Calculated properties

We ran r2SCAN+rVV10 on rev-vdW-DF2 geometries on an ordered monolayer of the thiol C4H10S (R-SH → RS* + ½ H2, R = butyl) on pristine Mo(110) (molecular coverage 3.58 nm⁻², 1 per periodic cell) (remark: this kind of calculation missed its lab check; such changes were mostly too negative) and found that its change in work function on coating is -1.62 eV.